Calculated properties

Compound; System; Method; Remark; Result
gaseous ReO2Cl; name: chlorodioxorhenium; B2GP-PLYP-D3(BJ)//ωB97X-D3(BJ); "not checked against measurements; spin-contaminated"; vertical ionization potential 10.39 eV
underdense amorphous InGaZnO4 of density 5.24 g/cm³; "In atom (bonded to 6 O; 3.84 Å from the defect) at an O vacancy holding one H (charge +1; as H on metal; the missing O was bonded to 2 In, 1 Ga and 1 Zn; nearest metals Ga at 1.8 Å, Zn at 2.0 Å, In at 2.5 Å, In at 3.1 Å and In at 3.7 Å)"; LAK on r2SCAN geometries; "such values missed their lab check, which had only other elements; a learned potential made the glass; the sign means little, as η is near 1"; ¹¹⁵In NMR quadrupolar coupling parameter C_Q 218 MHz
(0001)-oriented β-Si3N4 with 6.0 NH2 and 6.0 NH surface species per nm²; "band of the antisymmetric Si-C stretch of CH3 bonded to Si (mixed with the rock of CH3 bonded to Si; skeletal bend at Si bonded to two C, Cl and N; one mode per cell) at the reacting site after the step N-H* + SiMe3Cl → N-SiMe2Cl* + CH4, supercell cross-section 1.5 nm²"; HSE06-D3(BJ); "not checked against measurements; the product may have lower forms"; IIR per cell (E ⊥ surface) 2.6 km/mol
fluorinated α-phase Al2O3(0001) with 15.3 F per square nanometre; ligand transfer F* + HI → I* + HF, which hands I to a top Al atom (originally bonded to 3 O and 3 F), 1.37 nm^2 surface supercell; transition-state theory on r2SCAN+rVV10; "this method missed its lab check on barriers; a lower path may exist"; "log10 of the rate per vacant site in s⁻¹ for barrier crossing from the gas phase, 1 Torr and 150 °C -40.0; log10 of the rate per vacant site in s⁻¹ for barrier crossing from the gas phase, 1 Torr and 250 °C -31.7; log10 of the rate per vacant site in s⁻¹ for barrier crossing from the gas phase, 1 Torr and 350 °C -26.1; log10 of the rate constant (s⁻¹) from the adsorbed state at 150 °C -32.1; log10 of the rate constant (s⁻¹) from the adsorbed state at 250 °C -23.6"